DFT results

| crystal | symmetry | case | method | remark | result |
|---|---|---|---|---|---|
| tetragonal strontium trisulfide | P$\bar{4}$2$_1$m, #113 | (1 0 0) slab, d$_{slab}$ = 6.7 Å | hybrid DFT (HSE06) | - | average nearest-neighbor distance ⟨d$_{NN}$⟩ 2.284 Å; slab thickness between the outermost nuclei 5.801 Å; closest atom–atom distance 2.036 Å |
| monoclinic Cs$_2$BaI$_4$ | C2/m, #12 | (0 1 0) slab, d$_{slab}$ = 5.1 Å | DFT (r2SCAN) | - | average nearest-neighbor distance ⟨d$_{NN}$⟩ 3.469 Å; slab thickness between the outermost nuclei 5.181 Å; closest atom–atom distance 3.317 Å |
| VIrCuGa | - | slab model of the (110) surface, thickness ≈ 10 Å, Au substituted for the outermost Cu | DFT-PBEsol | - | average nearest-neighbor distance ⟨d$_{NN}$⟩ 2.491 Å; thickness between the outermost atoms 9.712 Å; distance from a substituent to the closest unsubstituted atom of the slab 2.647 Å |
| tetragonal WNi$_4$ | I4/m, #87 | (1 0 1) slab, d$_{slab}$ = 9.0 Å | DFT (r2SCAN) | - | average nearest-neighbor distance ⟨d$_{NN}$⟩ 2.433 Å; slab thickness between the outermost nuclei 8.135 Å; closest atom–atom distance 2.407 Å |
| ZnSbI | Cmcm | sheet, 2 layers | HSE06+D3 | - | average nearest-neighbor distance ⟨d$_{NN}$⟩ 2.648 Å; thickness between the outermost atoms 18.69 Å; mean layer spacing 10.91 Å |
| tetragonal RhAu$_8$ | I4/mmm, #139 | (0 0 1) slab, d$_{slab}$ = 6.1 Å | DFT (r2SCAN) | - | average nearest-neighbor distance ⟨d$_{NN}$⟩ 2.828 Å; slab thickness between the outermost nuclei 4.194 Å; closest atom–atom distance 2.813 Å |
| monoclinic KCaBrI$_2$ | P2$_1$/m, #11 | (0 1 0) slab, d$_{slab}$ = 9.1 Å | DFT (r2SCAN) | - | average nearest-neighbor distance ⟨d$_{NN}$⟩ 2.965 Å; slab thickness between the outermost nuclei 8.292 Å; closest atom–atom distance 2.728 Å |
| monoclinic Ag$_4$Al$_7$ | C2/m, #12 | (0 0 1) slab, d$_{slab}$ = 6.6 Å | DFT (r2SCAN) | - | average nearest-neighbor distance ⟨d$_{NN}$⟩ 2.747 Å; slab thickness between the outermost nuclei 5.696 Å; closest atom–atom distance 2.703 Å |
| RbNaS | P4/nmm | (100) surface, 4.7 Å film | hybrid DFT (HSE06) | - | average nearest-neighbor distance ⟨d$_{NN}$⟩ 2.821 Å; slab thickness between the outermost nuclei 3.119 Å; closest atom–atom distance 2.685 Å |
| Ag2CrBr6 | R-3 | sheet, 2 layers | r2SCAN+rVV10 | - | average nearest-neighbor distance ⟨d$_{NN}$⟩ 2.575 Å; thickness between the outermost atoms 9.063 Å; mean layer spacing 6.068 Å |
| ZrTi4Co | P4/mmm | (110) surface, 8.4 Å film | DFT (r2SCAN) | doubtful | average nearest-neighbor distance ⟨d$_{NN}$⟩ 2.648 Å; slab thickness between the outermost nuclei 6.549 Å; closest atom–atom distance 2.467 Å |
| rhombohedral VCo$_2$Si$_3$ | R3m, #160 | (11$\bar{2}$0) slab, d$_{slab}$ = 5.6 Å | DFT (r2SCAN) | - | average nearest-neighbor distance ⟨d$_{NN}$⟩ 2.244 Å; slab thickness between the outermost nuclei 3.793 Å; closest atom–atom distance 2.205 Å |
| tetragonal Pd$_3$AuZn$_4$ | P4/mmm, #123 | (1 1 0) slab, d$_{slab}$ = 6.1 Å | DFT (r2SCAN) | - | average nearest-neighbor distance ⟨d$_{NN}$⟩ 2.617 Å; slab thickness between the outermost nuclei 4.286 Å; closest atom–atom distance 2.554 Å |
| monoclinic RbAg$_3$Se$_2$ | C2/m, #12 | (1 1 0) slab, d$_{slab}$ = 8.3 Å | hybrid DFT (HSE06) | - | average nearest-neighbor distance ⟨d$_{NN}$⟩ 2.660 Å; slab thickness between the outermost nuclei 7.792 Å; closest atom–atom distance 2.476 Å |
| hexagonal Hf$_3$Ti$_3$GeSi$_2$ | P$\bar{6}$2m, #189 | (10$\bar{1}$0) slab, d$_{slab}$ = 12.1 Å | DFT (r2SCAN) | - | average nearest-neighbor distance ⟨d$_{NN}$⟩ 2.642 Å; slab thickness between the outermost nuclei 10.68 Å; closest atom–atom distance 2.573 Å |
| tetragonal TaMo$_8$ | I4/mmm, #139 | (1 1 0) slab, d$_{slab}$ = 20.0 Å | DFT (r2SCAN) | - | average nearest-neighbor distance ⟨d$_{NN}$⟩ 2.698 Å; slab thickness between the outermost nuclei 17.82 Å; closest atom–atom distance 2.657 Å |
| monoclinic Fe$_4$ZnGa | C2/m, #12 | (0 1 0) slab, d$_{slab}$ = 8.1 Å | DFT (r2SCAN) | - | average nearest-neighbor distance ⟨d$_{NN}$⟩ 2.467 Å; slab thickness between the outermost nuclei 6.242 Å; closest atom–atom distance 2.438 Å |
| orthorhombic Zr$_3$Pt$_3$ZnAl$_2$ | Amm2, #38 | (0 1 0) slab, d$_{slab}$ = 18.3 Å | DFT (r2SCAN) | - | average nearest-neighbor distance ⟨d$_{NN}$⟩ 2.656 Å; slab thickness between the outermost nuclei 16.64 Å; closest atom–atom distance 2.537 Å |
| tetragonal Y$_5$AgIn$_4$ | P4/mmm, #123 | (1 0 1) slab, d$_{slab}$ = 10.5 Å | DFT (r2SCAN) | - | average nearest-neighbor distance ⟨d$_{NN}$⟩ 3.130 Å; slab thickness between the outermost nuclei 9.784 Å; closest atom–atom distance 2.979 Å |
| orthorhombic Ti$_5$NbAl$_6$ | Immm, #71 | (0 0 1) slab, d$_{slab}$ = 5.9 Å | DFT (r2SCAN) | - | average nearest-neighbor distance ⟨d$_{NN}$⟩ 2.781 Å; slab thickness between the outermost nuclei 3.934 Å; closest atom–atom distance 2.746 Å |
| monoclinic Hf$_3$V$_2$S$_{10}$ | C2/m, #12 | ultrathin sheet, 2L | r2SCAN+D3(BJ) | - | average nearest-neighbor distance ⟨d$_{NN}$⟩ 2.431 Å; thickness between the outermost atoms 8.900 Å; mean layer spacing 5.804 Å |
| tetragonal CsK$_2$OsO$_4$ | I$\bar{4}$m2, #119 | (1 0 0) slab, d$_{slab}$ = 12.8 Å | DFT (r2SCAN) | - | average nearest-neighbor distance ⟨d$_{NN}$⟩ 2.186 Å; slab thickness between the outermost nuclei 11.47 Å; closest atom–atom distance 1.796 Å |
| hexagonal Sr$_2$Ag$_3$In$_6$ | P$\bar{6}$2m, #189 | (10$\bar{1}$0) slab, d$_{slab}$ = 14.6 Å | DFT (r2SCAN) | - | average nearest-neighbor distance ⟨d$_{NN}$⟩ 2.873 Å; slab thickness between the outermost nuclei 12.32 Å; closest atom–atom distance 2.660 Å |
| rhombohedral ordered Rb$_2$S$_{0.5}$Se$_{0.5}$ | R$\bar{3}$m, #166 | (11$\bar{2}$0) slab, d$_{slab}$ = 8.3 Å | hybrid DFT (HSE06) | - | average nearest-neighbor distance ⟨d$_{NN}$⟩ 3.322 Å; slab thickness between the outermost nuclei 5.646 Å; closest atom–atom distance 3.269 Å |